Computed values

We ran PBEsol on HSE06 geometries on a complex of F at the O position and a vacancy on the O sublattice (FO–VO) in monoclinic hafnium dioxide (charge -2, spin 1/2, on the O site with 4 Hf at a mean 2.20 Å and the O site with 3 Hf at a mean 2.08 Å, about C1 symmetry, nucleus: Hf with 6 O at 2.13 to 2.32 Å, 3.17 Å from the atom with the most spin) (remark: hardly checked against measurements for such a metal; the orbital term is left out, and may be large; the isotropic part lacks core polarization) and found that its isotropic ¹⁷⁷Hf hyperfine coupling a is 75.8 MHz and its axial ¹⁷⁷Hf hyperfine coupling b (A∥ = a + 2b) is 6.67 MHz.